Calculated properties

compound, space group, case, functional, result
Cu2InCl6, C2/c, -, r²SCAN+U+rVV10, mean Bader basin volume (Cu) 13.8 Å³; mean Bader basin volume (In) 13.7 Å³; mean Bader basin volume (Cl) 28.0 Å³
LaAg8Ga4, I4/mmm, -, DFT (r2SCAN), quadrupole coupling size (Ga) 12.9 MHz; highest NQR line (Ga) 6.46 MHz
BaIrSn5, P4/mmm, Sn-119 Moessbauer spectrometry, DFT (r2SCAN), mean isomer shift against CaSnO3 or SnO2 2.39 mm/s
AuBiSb, C2, -, r²SCAN+rVV10, width of hyperbolic range 0.02 eV; mean interband ε2 from 800 to 2500 nm 34